DFT results

Compound & Symmetry & Case & Theory & Remark & Work function [eV] \\
\hline
RuIrCo & Imm2 & (100) surface, 5.4 Å film & PBE & - & 4.7 \\
WReS3Te & P21/m & sheet, 1 layer & r2SCAN+rVV10 & doubtful & 4.9 \\
CuNiTiZn & P4mm & (110)-oriented surface, d$_{slab}$ = 4.3 Å & PBEsol & - & 4.3 \\
PdSi$_{2}$Ti & Pmc2$_{1}$ & (110)-oriented surface, d$_{slab}$ = 8.8 Å & PBE & - & 4.5 \\